r2SCAN gives a (001) film of La3Y2Au3 (about 11 Å thick (on the ordered crystal's own axes), with Sc for the outermost Y) a density of states within about 0.2 eV of the Fermi level of 1.462 states/eV per atom.
PBEsol gives neutral H at an interstitial site in Ba3Ga2 (P4/mbm) (40-site supercell, μ_Ba at the Ba-rich limit) a formation energy of -0.84 eV.
HSE06+D3(BJ) predicts that a sheet of Ti2VSn2S10 (C2/m) (2 layers) (remark: doubtful: this k-mesh is coarse for a metal) has an ionization energy of 6.74 eV.
HSE06 gives neutral Zr on the Ag site in Zr4PtAg (P4/mmm) (24-atom supercell, referenced to the pure elements) (remark: doubtful: it includes the strain energy of another functional's geometry) a formation energy of 1.28 eV.
PET-OMat-S (machine-learned potential) gives rock-salt thorium mononitride (Fm-3m) a formation energy of -1.63 eV/atom. Experiment gives it a formation enthalpy of -93.5 kcal/mol (single crystal, 298 K).
rev-vdW-DF2 predicts that the NbW3Mo(010) surface (Fmm2) (9.0 Å thick) has a density of states within about 0.2 eV of the Fermi level of 0.814 states/eV per atom.
r2SCAN predicts that P substituting for Se (next to 3 Ag and 1 In) in AgInSe2 (P3m1) (1 in 18) has a density of states within about 0.4 eV of the Fermi level of 0.179 states/eV per atom.
HSE06 gives Ga3B3NAs5 (P2) a computed widest gap near the Fermi level of 0.585 eV and a computed gap between filled and empty levels of 0.585 eV.
PBEsol+SOC predicts that the (0001) surface of CoNi2 (P-3m1) (12.0 Å film) has a work function of 5.01 eV.
PBEsol gives the Ba2SrIn(110) surface (I-4) (10.0 Å thick) a surface energy of 0.45 J/m2.
optB86b-vdW gives a two-dimensional (2D) nanosheet of cadmium(II) bromide (R-3m) (4-layer) an electron affinity of 4.47 eV.
BEEF-vdW gives TiRu4Ge3 (I4/mmm) (remark: doubtful: it includes the strain energy of another functional's geometry) a formation energy of -0.42 eV/atom.